Calculated properties

optB88-vdW on rev-vdW-DF2 geometries predicts that an ordered monolayer of the thiol C8H18S (R-SH → RS* + ½ H2, R = octyl) on bare Cu(111) (4.55 molecules per nm², 1 per cell) (remark: not checked against measurements; noisy by about 0.05 eV) has a φ (uncoated substrate) of 5.09 eV.